- amorphous Al2O3 on amorphous In3GaZn2O8, O atom (bonded to 1 Ti at 1.74 Å, 1 Al at 1.97 Å and 1 In at 2.44 Å; bonded to the added Ti; 0.7 Å into the amorphous In3GaZn2O8 from the interface) at Ti on In's site with added H (charge +2; 1.9 Å into the amorphous In3GaZn2O8 from the interface) in a stack: r2SCAN ΔSCF on HSE06 geometries (remark: atoms' shifts narrowly missed their lab check; one small model of the interface) O 1s binding energy shift relative to the average inside the defect-free amorphous In3GaZn2O8 0.57 eV